DFT results

Compound, Space group, System, Theory, Remark, Result
α-Al2O3, R-3c, "Cl on O's site next to Mg on Al's site, charge +1, spin 1/2, about C1 symmetry, nucleus: O with 3 Al at 1.85 to 1.96 Å and 1 Mg at 2.22 Å, 2.65 Å from the atom with the most spin", PBEsol on HSE06 geometries, this charge is never the stable one, "isotropic hyperfine interaction with the oxygen-17 nucleus -2.58 MHz; axial component of the ¹⁷O hyperfine tensor, (A∥ − A_iso)/2 -6.77 MHz; nuclear quadrupole coupling constant of ¹⁷O 2.84 MHz; ∫(ρ↑ − ρ↓) dV over the atom's Voronoi cell 0.041 electrons"
monoclinic zirconium(IV) oxide, P2₁/c, "Zr-site Al paired with O-site Cl (Al_Zr–Cl_O), charge +1, spin 1/2, on the O site with 3 Zr at a mean 2.09 Å, about C1 symmetry, nucleus: O with 3 Zr at 2.06 to 2.15 Å, 2.73 Å from the atom with the most spin", DD-PBE0 on HSE06 geometries, this charge is never the stable one, "isotropic hyperfine interaction with the oxygen-17 nucleus -2.55 MHz; axial component of the ¹⁷O hyperfine tensor, (A∥ − A_iso)/2 -3.88 MHz; nuclear quadrupole coupling constant of ¹⁷O -0.53 MHz; ∫(ρ↑ − ρ↓) dV over the atom's Voronoi cell 0.020 electrons"
monoclinic hafnia, -, "Tc atom occupying a Hf lattice site, charge 0, spin 3/2, about C1 symmetry, nucleus: O with 3 Hf at 2.07 to 2.13 Å, 2.71 Å from the atom with the most spin", r2SCAN on HSE06 geometries, in a test radical the isotropic part was over 25% off the all-electron value, "isotropic hyperfine interaction with the oxygen-17 nucleus -7.98 MHz; axial component of the ¹⁷O hyperfine tensor, (A∥ − A_iso)/2 -2.24 MHz"
hafnium zirconate, Pc, "Hf-site W paired with a H interstitial (W_Hf–Hᵢ), polar orthorhombic phase, Hf and Zr in alternate (001) planes, charge -2, spin 1/2, about C1 symmetry, nucleus: O with 2 Zr at 2.11 to 2.26 Å, 1 Hf at 2.27 Å and 1 W at 2.29 Å, 2.29 Å from the atom with the most spin", r2SCAN on HSE06 geometries, in a test radical the isotropic part was over 25% off the all-electron value, "isotropic hyperfine interaction with the oxygen-17 nucleus -10.6 MHz; axial component of the ¹⁷O hyperfine tensor, (A∥ − A_iso)/2 -2.67 MHz"